With PBEsol, we obtain for trigonal Lu$_2$Ge$_2$O$_5$ (P$\bar{3}$m1, No. 164) a hole mass (harmonic mean over directions) of 1.540 m_e.
With PBE, we obtain for cubic Mg$_3$CdO$_4$ (Pm$\bar{3}$m, No. 221) ((111) biaxial strain, ε$_∥$ = -1.5%, ε$_⊥$ = 0) an electron effective mass of 0.26 electron masses.
With vdW-DF-cx, we obtain for W3MoS8 (Pm) a density of states within about 0.4 eV of the Fermi level of 0.299 states/eV per atom.
Calculations on tetragonal AuBi$_3$ (P4/mmm, No. 123) (P = 1 GPa) with PBEsol yield a change in volume of -1.700 %.
With PBE, we obtain for monoclinic Ti$_3$VSi$_4$ (Pm, No. 6) (P = 20 GPa) a volume of 13 Å³ per atom.
With PBE+U, we obtain for CaCoNbO5 (C2/c) a formation energy of -2.6 eV per atom.
With r2SCAN, we obtain for monoclinic Ga$_4$B$_2$N$_3$Sb$_3$ (Cm, No. 8) a volume of 17 Å³ per atom.
Calculations on monoclinic GaAl$_2$PAs$_2$ (Cm, No. 8) (-0.75% biaxial strain parallel to (001)) with SevenNet-0+D3(BJ) (machine-learned potential) yield an energy relative to the unstrained cell of 0.903 meV/atom and a mean in-plane stress, positive in tension of -0.882 GPa.
With PBEsol, we obtain for InGa3Al2N6 (Cm) (-1.5% biaxial strain in the (010) plane) a longest distance from Ga to its first shell of neighbours of 1.962 Å and a strain normal to the (010) plane of 1.099 %.
Calculations on cadmoindite (CdIn$_2$S$_4$) with PET-OMat-S (machine-learned potential) yield a formation energy of -0.6 eV per atom.
With PBE, we obtain for hexagonal Zr$_2$GeO$_3$ (P$\bar{6}$m2, No. 187) (lattice parameters set to Ti$_2$GeO$_3$ values) a calculated band gap of 0.0 eV.
Calculations on a two-dimensional structure of WMo$_3$SSe$_7$ with r2SCAN yield a lattice constant a of 3.302 Å, a lattice constant b of 11.43 Å, a mean distance to the nearest neighbour of 2.499 Å, a height between the outermost atoms of 3.402 Å, a shortest distance from Se to its first shell of neighbours of 2.527 Å and a longest distance from Se to its first shell of neighbours of 2.545 Å.
Calculations on tetragonal SrCa$_2$F$_6$ (I4/mmm, No. 139) with r2SCAN+D3(BJ) (remark: without LO-TO splitting) yield a highest zone-center phonon of 417 cm⁻¹.
Calculations on a two-dimensional structure of Ti$_2$Se$_3$S$_3$ (lattice parameters set to Hf$_2$Se$_3$S$_3$ values) with PBE (remark: doubtful) yield an ionization energy of 5.4 eV.
With LDA, we obtain for a two-dimensional structure of NiSnO$_2$Cl$_2$ (+1.5% uniaxial strain along the shortest lattice vector) a lattice constant a of 3.384 Å, a lattice constant b of 3.955 Å, a mean distance to the nearest neighbour of 2.151 Å, a height between the outermost atoms of 5.112 Å, a shortest distance from O to its first shell of neighbours of 2.006 Å and a longest distance from O to its first shell of neighbours of 2.215 Å.
With PBE, we obtain for tetragonal Co$_2$ZrSi$_2$ (I4/mmm, No. 139) a lattice constant a of 3.742 Å, a lattice constant c of 9.674 Å, a density of 6.504 g/cm³, a mean distance to the nearest neighbour of 2.374 Å, a shortest distance from Co to its first shell of neighbours of 2.244 Å and a longest distance from Co to its first shell of neighbours of 2.244 Å.